Within r²SCAN+rVV10, InLi2SbBr6 (R-3) is found to have an occupation n_5s per In atom of 1.9, a centroid of the occupied In 5s PDOS (E_VBM = 0) of -2.79 eV, an occupation n_5p per In atom of 0.8, an occupation n_5s per Sb atom of 2.0, a centroid of the occupied Sb 5s PDOS (E_VBM = 0) of -8.35 eV and an occupation n_5p per Sb atom of 2.1.